Computed values

FeCoPtNi (I4̄m2, tetragonal), (100) facet, thickness t = 3.7 Å by HISS => max. atomic spin moment ms 3.525 Bohr magnetons